cubic Al<sub>2</sub>TiO<sub>4</sub> [Fd-3m]; r2SCAN+U; theoretical lowest direct bandgap 0.97 eV
rhombohedral SrCaSi<sub>2</sub>F<sub>12</sub> [R-3m], gap: G0W0, wavelength: 157, thickness: 500; an independent-particle absorption spectrum (r2SCAN, shifted to G0W0's gap); theoretical offset of the absorption edge above E<sub>g</sub> 0.71 eV; 157 nm refractive index 1.45; 157 nm birefringence 0.021
Ti2NbC3 [Pnma]; DFT-r2SCAN; ΔE<sub>f</sub> -0.90 eV atom⁻¹
monoclinic CaMnFeHfO<sub>6</sub> [P2<sub>1</sub>]; DFT-r2SCAN; maximum local magnetic moment 3.80 μB; μ<sub>0M</sub> 0.00 T; magnetic energy difference ΔE = E<sub>other</sub> − E<sub>FM</sub> (lowest-energy other order) -115 meV per magnetic atom
monoclinic BaSrCu<sub>2</sub>S<sub>3</sub> [P2<sub>1</sub>/m]; DFT-r2SCAN; crystal density 4.78 g/cm^3; energy above the lowest-energy combination of other phases 72 meV/atom; atomisation energy per atom 4.37 eV atom⁻¹
NaCaNi2Ti8N12 [C2/m]; DFT-r2SCAN; modulus of rigidity 87 GPa; Young's modulus (Y) 229 GPa
Ni5GeO4(BO3)2 [Pnma]; a study of an altermagnet's splitting in HSE06 (with r2SCAN+U's k-mesh correction) (remark: from a coarse k-mesh); HSE06 mean altermagnetic band splitting 0.006 eV
hexagonal Mn<sub>2</sub>Co<sub>3</sub>Ga [P6<sub>3</sub>/mmc]; DFT-r2SCAN; mean atomic volume 12.8 Å³/atom
trigonal Tl<sub>2</sub>S (0001) [P-3m1]; r2SCAN+rVV10; ionization potential 3.73 eV
hexagonal Ni<sub>3</sub>AlSi<sub>2</sub> (20-21) [P6/mmm], treated as non-magnetic; DFT-r2SCAN; specific surface energy 1.89 J m-2
cubic VPd<sub>6</sub>Ag [Fm-3m]; DFT-r2SCAN; modulus of rigidity 52 GPa; Young's modulus (Y) 142 GPa
monoclinic WIr<sub>3</sub>Si<sub>4</sub> [C2/m]; DFT-r2SCAN; mean atomic volume 14.2 Å³/atom
monoclinic MnCrF<sub>7</sub> [C2]; r2SCAN+U+rVV10; mean atomic volume 11.2 Å³/atom
double perovskite Nd<sub>2</sub>MgTiO<sub>6</sub> (111); DFT-r2SCAN (remark: 4f levels left out); ionization potential 6.35 eV
rhombohedral LaMoN<sub>3</sub> [R-3]; DFT-HSE06; theoretical E<sub>gap</sub> 2.54 eV
triclinic Be<sub>6</sub>P<sub>3</sub>N [P-1]; DFT-HSE06; theoretical E<sub>gap</sub> 1.51 eV